{"compound": "amorphous In-Ga-Zn oxide (In:Ga:Zn = 2:1:3)", "system": "12 Ga atoms, defect-free, quenched sample 5", "method": "r2SCAN with semicore states", "remark": "such values missed their lab check; a learned potential made the glass", "site-averaged absolute value of C_Q for ⁷¹Ga (all Ga sites) [MHz]": 18.2, "site-averaged magnitude of the ⁷¹Ga NMR quadrupolar coupling C_Q (9 sites with 4 O in the first coordination shell) [MHz]": 17.9, "site-averaged magnitude of the ⁷¹Ga NMR quadrupolar coupling C_Q (3 sites with 5 O in the first coordination shell) [MHz]": 19.0}
{"compound": "amorphous ternary oxide containing indium and gallium in a mole ratio of 1 to 2", "system": "48 Ga atoms, defect-free, melt-quenched sample 8", "method": "LAK on r2SCAN geometries", "remark": "such values missed their lab check; a learned potential made the glass", "site-averaged absolute value of C_Q for ⁷¹Ga (all Ga sites) [MHz]": 16.9, "site-averaged magnitude of the ⁷¹Ga NMR quadrupolar coupling C_Q (31 sites with 4 O in the first coordination shell) [MHz]": 16.2, "site-averaged magnitude of the ⁷¹Ga NMR quadrupolar coupling C_Q (15 sites with 5 O in the first coordination shell) [MHz]": 19.0}